First-principles data

adsorbate-free Ir (111) facet, C atom (in C14H17Ru; bonded to H, 2 C and Ru; one of 4 alike) of reacted Ru(EtCp)2 (split into C14H17Ru (on Ir) and H (on Ir)), surface coverage 0.98 nm⁻² by PBEsol ΔSCF on r²SCAN+rVV10 geometries (remark: its lab check passed, but had no case like this; other products may be lower; a charge-transfer final state, so the main line may lie higher) → core-level C 1s binding energy (from the Fermi level, calibrated to one measured line) 284.61 eV